Formula  Space group  Theory  Remark  K/G  Compressional wave velocity [km/s]  Shear wave velocity [km/s]  Debye velocity [km/s]  ΘD [K]  Amorphous limit of the lattice thermal conductivity [W/m·K]
TaVTe3  C2/m  r2SCAN+rVV10  -  1.79  2.74  1.55  1.72  173  0.37
Bi₄InLa₂  P4̄m2, No. 115  r2SCAN+rVV10  metallic, and in good metals electrons carry most of the heat  1.94  3.08  1.70  1.90  177  0.35
Bi₂Ge₃Te₆  R3m, No. 160  r2SCAN+rVV10  metallic, and in good metals electrons carry most of the heat  1.50  2.97  1.76  1.95  186  0.37
Tl₃OBr  P6₃/mmc, No. 194  r2SCAN+rVV10  -  2.29  2.28  1.20  1.34  134  0.29
In₂Pd₄LaCa  P6̄m2, No. 187  DFT (r2SCAN)  metallic, and in good metals electrons carry most of the heat  2.60  3.80  1.92  2.15  231  0.55
Ga₂RuSc₃  P4/mmm, No. 123  DFT (r2SCAN)  metallic, and in good metals electrons carry most of the heat  1.69  5.65  3.25  3.61  411  0.99
LiFe(SeO4)2  C2/m  r2SCAN+U  -  1.24  4.73  2.95  3.25  420  1.1
Cu₂PdMg₂  R3̄m, No. 166  DFT (r2SCAN)  metallic, and in good metals electrons carry most of the heat  2.58  4.69  2.37  2.66  323  0.88
PtAg4Au3  C2/m  DFT (r2SCAN)  metallic, and in good metals electrons carry most of the heat  4.57  3.48  1.43  1.62  187  0.53
CoVSrP₂  I4̄m2, No. 119  DFT (r2SCAN)  metallic, and in good metals electrons carry most of the heat  1.97  5.31  2.92  3.26  371  0.91
VNi6Ga  P4/mmm  DFT (r2SCAN)  metallic, and in good metals electrons carry most of the heat  2.04  6.39  3.48  3.88  521  1.5
RhCoZrMg  F4̄3m, No. 216  DFT (r2SCAN)  metallic, and in good metals electrons carry most of the heat  2.19  5.34  2.85  3.18  379  0.98
V₂AgS₄  C2/m, No. 12  DFT (r2SCAN)  metallic, and in good metals electrons carry most of the heat  3.42  4.54  2.08  2.35  266  0.70
Zr₇O₈N₄  P1̄, No. 2  DFT (r2SCAN)  -  2.05  7.25  3.94  4.39  567  1.6
AlGa₃Cu₄Y₂  P4̄m2, No. 115  DFT (r2SCAN)  metallic, and in good metals electrons carry most of the heat  2.47  4.95  2.54  2.84  330  0.85
InZn₆La₂  P3̄m1, No. 164  DFT (r2SCAN)  metallic, and in good metals electrons carry most of the heat  3.19  3.67  1.73  1.94  212  0.53